We ran r2SCAN on ZrSi (I41/amd) and found that its phonon-limited resistivity at 300 K along the best direction is 15.98 μΩ cm, its ratio of the highest to the lowest resistivity by direction is 1.21, its phonon-limited resistivity at 77 K by Ziman's formula in r2SCAN is 1.63 μΩ cm, its rise of the phonon-limited resistivity with temperature at 300 K in r2SCAN is 0.405 % per K, its Drude lifetime of the electrons at 300 K in r2SCAN is 25.4 fs and its plasma energy in r2SCAN is 3.37 eV.

We ran PBEsol on VOs3B8 (P63/mmc) and found that its phonon-limited resistivity at 300 K along the best direction is 4.85 μΩ cm, its ratio of the highest to the lowest resistivity by direction is 5.73, its phonon-limited resistivity at 77 K by Ziman's formula is 0.90 μΩ cm, its rise of the phonon-limited resistivity with temperature at 300 K is 0.452 % per K, its Drude lifetime of the electrons at 300 K is 24.4 fs and its plasma energy in PBEsol is 4.31 eV.

When CsK8Br (P3m1) is calculated with r2SCAN, the phonon-limited resistivity at 300 K along the best direction is 4.86 μΩ cm, the ratio of the highest to the lowest resistivity by direction is 39.19, the phonon-limited resistivity at 77 K by Ziman's formula in r2SCAN is 1.69 μΩ cm, the rise of the phonon-limited resistivity with temperature at 300 K in r2SCAN is 0.338 % per K, the Drude lifetime of the electrons at 300 K in r2SCAN is 65.5 fs and the plasma energy in r2SCAN is 3.22 eV.

When perovskite CaNiH3 is calculated with PBEsol, the phonon-limited resistivity at 300 K along the best direction is 2.55 μΩ cm, the ratio of the highest to the lowest resistivity by direction is 1.00, the phonon-limited resistivity at 77 K by Ziman's formula is 0.13 μΩ cm, the rise of the phonon-limited resistivity with temperature at 300 K is 0.767 % per K, the Drude lifetime of the electrons at 300 K is 69.9 fs and the plasma energy in PBEsol is 5.24 eV.

We ran PBEsol on Co2Cu (Immm) and found that its phonon-limited resistivity at 300 K along the best direction is 2.47 μΩ cm, its mean spin polarisation of a current that phonons alone scatter is 92 %, its size of the mean spin polarisation of a current that phonons alone scatter is 92 % and its largest spin polarisation along any direction of a current that phonons alone scatter is 93 %.

When Y4InS3 (Pm-3m) is calculated with PBEsol, the phonon-limited resistivity at 300 K along the best direction is 24.65 μΩ cm, the ratio of the highest to the lowest resistivity by direction is 1.00, the phonon-limited resistivity at 77 K by Ziman's formula is 3.93 μΩ cm, the rise of the phonon-limited resistivity with temperature at 300 K is 0.362 % per K, the Drude lifetime of the electrons at 300 K is 16.8 fs and the plasma energy in PBEsol is 3.44 eV.

When K8LiTe (P3m1) is calculated with PBEsol, the phonon-limited resistivity at 300 K along the best direction is 8.20 μΩ cm, the ratio of the highest to the lowest resistivity by direction is 10.28, the phonon-limited resistivity at 77 K by Ziman's formula is 2.69 μΩ cm, the rise of the phonon-limited resistivity with temperature at 300 K is 0.340 % per K, the Drude lifetime of the electrons at 300 K is 40.4 fs and the plasma energy in PBEsol is 3.21 eV.

We ran r2SCAN on NaSrCu2Sb2 (P-3m1) and found that its phonon-limited resistivity at 300 K along the best direction is 9.97 μΩ cm, its ratio of the highest to the lowest resistivity by direction is 148.69, its phonon-limited resistivity at 77 K by Ziman's formula in r2SCAN is 2.62 μΩ cm, its rise of the phonon-limited resistivity with temperature at 300 K in r2SCAN is 0.356 % per K, its Drude lifetime of the electrons at 300 K in r2SCAN is 24.2 fs and its plasma energy in r2SCAN is 3.68 eV.

When TiVB4 (P6/mmm) is calculated with r2SCAN, the phonon-limited resistivity at 300 K along the best direction is 7.58 μΩ cm, the ratio of the highest to the lowest resistivity by direction is 1.17, the phonon-limited resistivity at 77 K by Ziman's formula in r2SCAN is 0.30 μΩ cm, the rise of the phonon-limited resistivity with temperature at 300 K in r2SCAN is 0.505 % per K, the Drude lifetime of the electrons at 300 K in r2SCAN is 19.0 fs and the plasma energy in r2SCAN is 5.68 eV.

We ran PBEsol on GdMnNi2Cu2 (Cmmm) and found that its phonon-limited resistivity at 300 K along the best direction is 12.96 μΩ cm, its mean spin polarisation of a current that phonons alone scatter is -45 %, its size of the mean spin polarisation of a current that phonons alone scatter is 45 % and its largest spin polarisation along any direction of a current that phonons alone scatter is 48 %.

When Sc2Mg12N3 (P3m1) is calculated with r2SCAN, the phonon-limited resistivity at 300 K along the best direction is 15.63 μΩ cm.

We ran PBEsol on Sc3B4O (R-3m) and found that its phonon-limited resistivity at 300 K along the best direction is 13.86 μΩ cm, its ratio of the highest to the lowest resistivity by direction is 1.30, its phonon-limited resistivity at 77 K by Ziman's formula is 0.38 μΩ cm, its rise of the phonon-limited resistivity with temperature at 300 K is 0.531 % per K, its Drude lifetime of the electrons at 300 K is 24.5 fs and its plasma energy in PBEsol is 3.65 eV.

We ran PBEsol on NbMnFeCo (F-43m) and found that its phonon-limited resistivity at 300 K along the best direction is 15.32 μΩ cm, its mean spin polarisation of a current that phonons alone scatter is -14 %, its size of the mean spin polarisation of a current that phonons alone scatter is 14 % and its largest spin polarisation along any direction of a current that phonons alone scatter is 14 %.

We ran r2SCAN on Na2Ca2N (R-3m) and found that its phonon-limited resistivity at 300 K along the best direction is 4.33 μΩ cm.

We ran PBEsol on MnCo4 (R-3m) and found that its phonon-limited resistivity at 300 K along the best direction is 10.93 μΩ cm, its mean spin polarisation of a current that phonons alone scatter is 74 %, its size of the mean spin polarisation of a current that phonons alone scatter is 74 % and its largest spin polarisation along any direction of a current that phonons alone scatter is 82 %.

When Sc2HfAu6 (I4/mmm) is calculated with PBEsol, the phonon-limited resistivity at 300 K along the best direction is 12.88 μΩ cm, the ratio of the highest to the lowest resistivity by direction is 3.57, the phonon-limited resistivity at 77 K by Ziman's formula is 3.25 μΩ cm, the rise of the phonon-limited resistivity with temperature at 300 K is 0.351 % per K, the Drude lifetime of the electrons at 300 K is 20.0 fs and the plasma energy in PBEsol is 3.80 eV.

When GdMnNi4 (F-43m) is calculated with PBEsol, the phonon-limited resistivity at 300 K along the best direction is 25.26 μΩ cm, the mean spin polarisation of a current that phonons alone scatter is -51 %, the size of the mean spin polarisation of a current that phonons alone scatter is 51 % and the largest spin polarisation along any direction of a current that phonons alone scatter is 51 %.

When FeNiPtCu (Pmmm) is calculated with PBEsol, the phonon-limited resistivity at 300 K along the best direction is 3.30 μΩ cm, the mean spin polarisation of a current that phonons alone scatter is 87 %, the size of the mean spin polarisation of a current that phonons alone scatter is 87 % and the largest spin polarisation along any direction of a current that phonons alone scatter is 90 %.

We ran r2SCAN on Na4Ag3Al10Si4 (I4/mmm) (spin-orbit: if heavy) and found that its phonon-limited resistivity at 300 K along the best direction is 14.02 μΩ cm, its ratio of the highest to the lowest resistivity by direction is 72.59, its phonon-limited resistivity at 77 K by Ziman's formula in r2SCAN, with any correction for spin-orbit coupling is 2.97 μΩ cm, its rise of the phonon-limited resistivity with temperature at 300 K in r2SCAN, with any correction for spin-orbit coupling is 0.378 % per K, its Drude lifetime of the electrons at 300 K in r2SCAN, with any correction for spin-orbit coupling is 17.8 fs and its plasma energy in r2SCAN, with any correction for spin-orbit coupling is 3.63 eV.

We ran PBEsol on CoNi2Cu (R-3m) and found that its phonon-limited resistivity at 300 K along the best direction is 2.25 μΩ cm, its mean spin polarisation of a current that phonons alone scatter is 86 %, its size of the mean spin polarisation of a current that phonons alone scatter is 86 % and its largest spin polarisation along any direction of a current that phonons alone scatter is 90 %.

When Ni2GaAl (P-6m2) (spin-orbit: if heavy) is calculated with r2SCAN, the phonon-limited resistivity at 300 K along the best direction is 3.22 μΩ cm, the ratio of the highest to the lowest resistivity by direction is 7.70, the phonon-limited resistivity at 77 K by Ziman's formula in r2SCAN, with any correction for spin-orbit coupling is 0.87 μΩ cm, the rise of the phonon-limited resistivity with temperature at 300 K in r2SCAN, with any correction for spin-orbit coupling is 0.384 % per K, the Drude lifetime of the electrons at 300 K in r2SCAN, with any correction for spin-orbit coupling is 22.5 fs and the plasma energy in r2SCAN, with any correction for spin-orbit coupling is 5.33 eV.

We ran r2SCAN on CsNa8Br (R3m) and found that its phonon-limited resistivity at 300 K along the best direction is 8.85 μΩ cm, its ratio of the highest to the lowest resistivity by direction is 29.13, its phonon-limited resistivity at 77 K by Ziman's formula in r2SCAN is 2.90 μΩ cm, its rise of the phonon-limited resistivity with temperature at 300 K in r2SCAN is 0.341 % per K, its Drude lifetime of the electrons at 300 K in r2SCAN is 21.9 fs and its plasma energy in r2SCAN is 4.14 eV.

When Hf2TlC (R-3m) is calculated with r2SCAN, the phonon-limited resistivity at 300 K along the best direction is 8.84 μΩ cm, the ratio of the highest to the lowest resistivity by direction is 4.13, the phonon-limited resistivity at 77 K by Ziman's formula in r2SCAN is 1.95 μΩ cm, the rise of the phonon-limited resistivity with temperature at 300 K in r2SCAN is 0.385 % per K, the Drude lifetime of the electrons at 300 K in r2SCAN is 20.3 fs and the plasma energy in r2SCAN is 4.51 eV.

We ran PBEsol on NbGaSi (Cmcm) and found that its phonon-limited resistivity at 300 K along the best direction is 9.85 μΩ cm, its ratio of the highest to the lowest resistivity by direction is 2.68, its phonon-limited resistivity at 77 K by Ziman's formula is 1.71 μΩ cm, its rise of the phonon-limited resistivity with temperature at 300 K is 0.395 % per K, its Drude lifetime of the electrons at 300 K is 26.2 fs and its plasma energy in PBEsol is 3.37 eV.

When Y2Fe3Co (R-3m) is calculated with PBEsol, the phonon-limited resistivity at 300 K along the best direction is 20.69 μΩ cm, the mean spin polarisation of a current that phonons alone scatter is 25 %, the size of the mean spin polarisation of a current that phonons alone scatter is 25 % and the largest spin polarisation along any direction of a current that phonons alone scatter is 29 %.

When CuAl2-type Fe2B is calculated with PBEsol, the phonon-limited resistivity at 300 K along the best direction is 10.10 μΩ cm, the mean spin polarisation of a current that phonons alone scatter is 48 %, the size of the mean spin polarisation of a current that phonons alone scatter is 48 % and the largest spin polarisation along any direction of a current that phonons alone scatter is 54 %.

We ran PBEsol on KMn2As2 (I4/mmm) and found that its phonon-limited resistivity at 300 K along the best direction is 61.35 μΩ cm, its size of the mean spin polarisation of a current that phonons alone scatter is 0.00 % and its largest spin polarisation along any direction of a current that phonons alone scatter is 0.00 %.

We ran r2SCAN on Ni3ZnGaGe (P-6m2) (spin-orbit: if heavy) and found that its phonon-limited resistivity at 300 K along the best direction is 3.92 μΩ cm, its ratio of the highest to the lowest resistivity by direction is 6.42, its phonon-limited resistivity at 77 K by Ziman's formula in r2SCAN, with any correction for spin-orbit coupling is 1.36 μΩ cm, its rise of the phonon-limited resistivity with temperature at 300 K in r2SCAN, with any correction for spin-orbit coupling is 0.365 % per K, its Drude lifetime of the electrons at 300 K in r2SCAN, with any correction for spin-orbit coupling is 17.3 fs and its plasma energy in r2SCAN, with any correction for spin-orbit coupling is 5.62 eV.

We ran r2SCAN on ScZr2B2N2 (R-3m) (spin-orbit: if heavy) and found that its phonon-limited resistivity at 300 K along the best direction is 10.19 μΩ cm, its ratio of the highest to the lowest resistivity by direction is 2.31, its phonon-limited resistivity at 77 K by Ziman's formula in r2SCAN, with any correction for spin-orbit coupling is 0.66 μΩ cm, its rise of the phonon-limited resistivity with temperature at 300 K in r2SCAN, with any correction for spin-orbit coupling is 0.487 % per K, its Drude lifetime of the electrons at 300 K in r2SCAN, with any correction for spin-orbit coupling is 17.2 fs and its plasma energy in r2SCAN, with any correction for spin-orbit coupling is 4.76 eV.

We ran r2SCAN on Y2AlGe2 (P4/mbm) (spin-orbit: if heavy) and found that its phonon-limited resistivity at 300 K along the best direction is 41.21 μΩ cm, its ratio of the highest to the lowest resistivity by direction is 1.68, its phonon-limited resistivity at 77 K by Ziman's formula in r2SCAN, with any correction for spin-orbit coupling is 8.72 μΩ cm, its rise of the phonon-limited resistivity with temperature at 300 K in r2SCAN, with any correction for spin-orbit coupling is 0.363 % per K, its Drude lifetime of the electrons at 300 K in r2SCAN, with any correction for spin-orbit coupling is 8.4 fs and its plasma energy in r2SCAN, with any correction for spin-orbit coupling is 3.20 eV.